DFT results

hexagonal Ga5C3N [P63mc, no. 186] by DFT-LDA => computed bandgap 0.27 eV
CaAl2Te4 [P4/nbm], +1% biaxial strain in the (001) plane, other dimensions held by DFT-LDA => computed bandgap 1.21 eV
trigonal Sn2S3Te [P3m1, no. 156] by r²SCAN+rVV10 => computed bandgap 0.00 eV
Pt, under biaxial strain of +1% in the (110) plane, other dimensions fixed by HSE06 hybrid DFT => computed bandgap 0.00 eV [lab value: unstrained Pt (Fm-3m): band gap 0 eV (a metal, no gap)]